formula  system  theory  remark  segregation energy from a substitutional site in bulk RuAl (negative if bound) (most stable site) [eV]
Ru-site Al at the [1-10] symmetric tilt Σ3 (112) grain boundary in CsCl-type RuAl  one antisite atom per 0.87 nm²  PBEsol  not checked against measurements  -0.69